Calculated properties

| crystal | space group | case | functional | remark | result | lab value |
|---|---|---|---|---|---|---|
| B2 AlNi | #221 | - | LDA | - | density of states within about 0.2 eV of the Fermi energy 0.404 states/eV per atom; average band velocity magnitude at EF 7.439 10⁵ m/s | - |
| TaMo3 | Immm | - | SevenNet-l3i5 (machine-learned potential) | - | ΔEf -0.16 eV/atom | - |
| K2NiF4-type MnO4Sr2 | - | biaxially strained by -0.8% in the (001) plane | PBE | - | out-of-plane strain normal to (001) 0.546 % | - |
| BaF6Te | #43 | +2% [010] uniaxial strain, lateral dimensions fixed | r²SCAN | - | theoretical bandgap energy 5.94 eV | - |
| NiRu | #123 | constrained to the NiFe lattice | PBEsol | without LO-TO splitting | maximum zone-center phonon frequency (no LO-TO splitting) 316 cm^-1 | - |
| BiPt6Sb | #107 | - | PET-OMAD-S (machine-learned potential) | - | stiffness matrix element C44 37.40 GPa; VRH Poisson's ratio 0.383; speed of sound (longitudinal, polycrystalline) 3.501 km s⁻¹; vt (polycrystal) 1.525 km s⁻¹; Debye temperature from elastic constants 199.4 K | - |
| NbO2S2Y | #115 | - | SevenNet-l3i5 (machine-learned potential) | without LO-TO splitting | maximum zone-center phonon frequency (no LO-TO splitting) 390 cm^-1 | - |
| CrPbO4 | Cmmm | +0.5% biaxial strain in the (001) plane | LDA | - | theoretical bandgap energy 0.00 eV | unstrained CrPbO4 (P21/c): band gap = 2.3 eV |
| HfSn2S5Se | - | sheet, -0.75% biaxial strain in its plane | PBEsol | doubtful | CBM depth below vacuum 5.58 eV | - |
| Al3As4B3P2 | #38 | - | PET-OMat-S+D3(BJ) (machine-learned potential) | - | ΔEf 0.42 eV/atom | - |
| Sb2SeTe2 | - | 2D slab, both in-plane lattice constants changed by +1.6% | PBEsol | doubtful | CBM depth below vacuum 4.39 eV | - |
| ordered TiSi0.75Ge0.25 | #10 | - | r²SCAN | - | ΔEf -0.51 eV/atom | - |